[r2SCAN] lanthanum indium sulfide La5InS8 [I-4]: electric field gradient Vzz at In = 3.26 ×10²¹ V/m², indium electric field gradient (EFG) asymmetry parameter = 0.00, magnitude of e²qQ/h at the In site = 60.9 MHz, maximum indium nuclear quadrupole resonance (NQR) frequency = 10.2 MHz
[r2SCAN] intermetallic FePt2Ag [R-3m]: Fermi-level density of states = 0.55 per eV per atom
[r²SCAN+rVV10] cesium rubidium thallium chloride Cs2RbTl3Cl6 [C2/m]: energy spacing of the two uppermost valence bands = 0.00 eV
[r²SCAN+rVV10] Ac3N3Br [R-3]: spin polarisation of the current = -4 %
[r2SCAN] intermetallic CaYCu4 [Immm]: plasma energy ħω_p = 4.93 eV, root-mean-square Fermi velocity = 5.41 ×10⁵ m/s, resistivity–mean free path product (ρλ) = 12.5 ×10⁻¹⁶ Ω m², lowest free-carrier plasma energy = 4.23 eV, largest intraband plasma frequency = 5.60 eV, resistivity–mean free path product along the best axis = 10.2 ×10⁻¹⁶ Ω m²
[r2SCAN] Rh2SbAs [P2_1/m]: mean atoms-in-molecules (AIM) basin volume for Rh = 16.5 Å³, mean atoms-in-molecules (AIM) basin volume for Sb = 19.1 Å³, mean atoms-in-molecules (AIM) basin volume for As = 16.5 Å³
[r2SCAN] intermetallic BaRh2Sn2 [P4/nmm]: imaginary part of the interband dielectric function at 0.5 eV = 73, imaginary part of the interband dielectric function at 0.75 eV = 48, imaginary part of the interband dielectric function at 1 eV = 44, imaginary part of the interband dielectric function at 1.25 eV = 26, imaginary part of the interband dielectric function at 1.5 eV = 15, imaginary part of the interband dielectric function at 2 eV = 15
[r2SCAN] palladium silver germanide Pd5AgGe [P4/mmm]: ratio of absorption cross-section to particle volume for a small sphere suspended in water at wavelengths of 400 to 700 nm = 19 μm²/μm³, ratio of absorption cross-section to particle volume for a small sphere suspended in water at wavelengths of 700 to 1350 nm = 5.1 μm²/μm³